DFT results

formula	symmetry	case	functional	remark	E_form [eV/atom]
W3ZrN4	P3m1	-	PET-OMat-S (machine-learned potential)	-	-0.33
rhombohedral ordered RuGe0.125Si0.875	R3	-	SevenNet-l3i5 (machine-learned potential)	-	-0.60
tetragonal Ga2NAs	P-4m2	-	PBEsol+D3(BJ)	doubtful: it includes the strain energy of another functional's geometry	-0.16
rhombohedral ordered Si2.5Ge0.5C2	R3m	-	MACE-MPA-0 (machine-learned potential)	-	-0.05
monoclinic NaAgIn2S4	C2/m	-	DFT (LDA)	doubtful: it includes the strain energy of another functional's geometry	-0.69
orthorhombic ordered Hf0.5Zr0.5O2	Pmmn	-	DFT-PBE	-	-3.47
monoclinic Fe3CoPt4	C2/m	-	PET-OMat-S (machine-learned potential)	-	-0.21
NbWTiS6	-	freestanding sheet	PET-OMAD-S (machine-learned potential)	-	-1.05